Calculated properties

We ran PBEsol on Br substituting for S (site 1 of 8) in Hf2ZrNbS8 in P3m1 (1 in 32) and found that its average DOS within approximately ±0.4 eV of the Fermi level is 0.306 states/eV per atom. We ran HSE06 on Ta substituting for Ti (site 2 of 3) in Ti5Pd in Cmmm (1 in 20) and found that its average DOS within approximately ±0.4 eV of the Fermi level is 0.824 states/eV per atom.